First-principles data

non-crystalline InGaZnO₄ formed by cooling at 270 kelvin per picosecond, O atom (bonded to 1 In, 1 Ga and 2 Zn; to 1 In, 1 Ga and 1 Zn without the defect; 3.12 Å from the defect) at an O vacancy holding one H (charge -1; as H on metal; the missing O was bonded to 2 In and 2 Zn; nearest metals Zn at 1.9 Å, In at 2.0 Å, In at 2.5 Å, Zn at 2.8 Å and In at 3.5 Å) / HSE06 on r²SCAN geometries (remark: such values missed their lab check; a learned potential made the glass; metals trap two of the electrons, and in HSE06 such forms are almost never as stable as charge +1; includes a lasting rearrangement of the glass) / quadrupole coupling C_Q of ¹⁷O 2.76 MHz
amorphous In-Ga oxide (In:Ga = 3:1), O atom (bonded to 4 In; 3.04 Å from the defect) at an O vacancy holding one H (charge -1; as H on metal; the missing O was bonded to 4 In; nearest metals Ga at 1.6 Å, In at 2.2 Å, In at 2.3 Å, In at 2.6 Å and In at 3.7 Å) / DFT (r2SCAN) (remark: such values missed their lab check; a learned potential made the glass; it may ionize in a larger cell; metals trap two of the electrons, and in HSE06 such forms are almost never as stable as charge +1) / quadrupole coupling C_Q of ¹⁷O 1.64 MHz / field-gradient asymmetry η 0.48
amorphous InGaZnO_x (In/Ga/Zn molar ratio 10/1/1), O atom (bonded to 3 In; 3.14 Å from the defect) at interstitial H (charge -1; as a hydroxyl; nearest metals Zn at 2.5 Å, In at 2.6 Å, In at 2.6 Å, In at 3.0 Å and In at 3.3 Å) / HSE06 on r²SCAN geometries (remark: such values missed their lab check; a learned potential made the glass; it may ionize in a larger cell; metals trap two of the electrons, and in HSE06 such forms are almost never as stable as charge +1) / quadrupole coupling C_Q of ¹⁷O 3.65 MHz
Ga₂O₃ in the amorphous state, O atom (bonded to 3 Ga; 3.02 Å from the defect) at interstitial H (charge -1; as H on metal; nearest metals Ga at 1.6 Å, Ga at 2.1 Å, Ga at 2.8 Å, Ga at 2.8 Å and Ga at 3.5 Å) / LAK on r²SCAN geometries (remark: such values missed their lab check; a learned potential made the glass; usually not the lowest form at this charge) / quadrupole coupling C_Q of ¹⁷O 5.35 MHz